First-principles data

Crystal & Case & Functional & Remark & Result \\
\hline
bare (100)-oriented germanium surface with asymmetric dimers in a primitive (2×2) pattern & I atom (bonded to Hf) of intact adsorbed HfI4, adsorbed at a surface density of 0.78 × 10¹⁴ per cm² & PBEsol ΔSCF on r2SCAN+rVV10 geometries & not checked against measurements; less sure, as electrons probably drifted into a level that the hole pulls down; a charge-transfer final state, so the main line may lie higher & I 3d5/2 binding energy minus that of I bonded to Hf in gaseous HfI$_4$ -1.81 eV \\
bare, unpassivated (10-10) AlN & I atom (bonded to Al of the surface) of reacted SiH2I2 (split into H2ISi (on Al and N) and I (on Al)), adsorbed at a surface density of 1.08 × 10¹⁴ per cm² & PBEsol ΔSCF on r2SCAN+rVV10 geometries & not checked against measurements; other products may be lower & I 3d5/2 binding energy minus that of I bonded to Si in gaseous SiH$_2$I$_2$ -2.04 eV \\
bare cubic TaN(100), distorted & I atom (bonded to 2 Ta of the surface) of reacted HI (split into I (on Ta) and H (on Ta)), coverage 0.65 per nm² & RPBE ΔSCF on r2SCAN+rVV10 geometries & not checked against measurements; the thin slab distorts; the surface is metastable, as it has a lower form; the slab is probably too thin, so it may be 0.4 eV off; other products may be lower & I 3d5/2 BE shift (after adding the work function of the surface without adsorbates, reference: I attached to H in HI vapor) -4.50 eV \\
Ir(111), with a quarter layer of O in fcc hollows (2×2) & I atom (bonded to 3 Ir of the surface) of reacted TiI4 (split into I3Ti (on Ir and O) and I (on Ir)), coverage 0.98 per nm² & r2SCAN ΔSCF on r2SCAN+rVV10 geometries & not checked against measurements; other products may be lower & core-level I 3d5/2 binding-energy shift (relative to I bonded to Ti in gaseous titanium tetraiodide, after adding the adsorbate-free surface's work function) -0.72 eV; initial-state part of the I 3d5/2 shift (relative to I bonded to Ti in gaseous titanium tetraiodide, after adding the adsorbate-free surface's work function) 1.99 eV; final-state (screening) part of the I 3d5/2 shift (relative to I bonded to Ti in gaseous titanium tetraiodide, after adding the adsorbate-free surface's work function) -2.71 eV \\
clean (111) surface of copper & I atom (bonded to 3 Cu of the surface; one of 3 alike) of reacted GaI3 (split into GaI (on Cu) and 2 × I (on Cu)), adsorbed at a surface density of 1.14 × 10¹⁴ per cm² & RPBE ΔSCF on r2SCAN+rVV10 geometries & not checked against measurements; other products may be lower & I 3d5/2 BE shift (after adding the work function of the surface without adsorbates, reference: I attached to Ga in GaI$_3$ vapor) -2.35 eV \\
monoclinic HfO$_2$(-111) fluorinated to 18.3 F atoms/nm² & I atom (bonded to Hf, and to Hf of the surface) of intact adsorbed HfI4, adsorbed at a surface density of 0.76 × 10¹⁴ per cm² & r2SCAN ΔSCF on r2SCAN+rVV10 geometries & not checked against measurements; the surface is metastable, as it has a lower form; at best metastable, as a reacted form is lower; a bond of the surface opens & I 3d5/2 binding energy minus that of I bonded to Hf in gaseous HfI$_4$ -0.86 eV; initial-state contribution to the iodine 3d5/2 chemical shift from iodine bonded to hafnium in HfI$_4$ vapour 0.19 eV; I 3d5/2 BE shift due to final-state effects, referenced to I bound to Hf in HfI$_4$ vapor -1.05 eV \\
Ru(0001), with a quarter layer of O in hcp hollows (2×2) & I atom (bonded to Si) of intact adsorbed SiI4, coverage 0.99 per nm² & PBEsol ΔSCF on r2SCAN+rVV10 geometries & not checked against measurements; at best metastable, as a reacted form is lower; a charge-transfer final state, so the main line may lie higher & I 3d5/2 BE shift (after adding the work function of the surface without adsorbates, reference: I attached to Si in SiI$_4$ vapor) -1.94 eV \\
bare TiN(100) & I atom (bonded to H, and to Ti of the surface) of intact adsorbed HI, coverage 0.86 per nm² & r2SCAN ΔSCF on r2SCAN+rVV10 geometries & not checked against measurements; at best metastable, as a reacted form is lower & I 3d5/2 BE shift (after adding the work function of the surface without adsorbates, reference: I attached to H in HI vapor) -3.52 eV; I 3d5/2 BE shift, initial-state part (adsorbate-free surface WF added, reference: I bonded to H in gas-phase HI) 0.18 eV; I 3d5/2 BE shift due to final-state effects, referenced to I bound to H in HI vapor (WF of the adsorbate-free surface added to the BE) -3.70 eV \\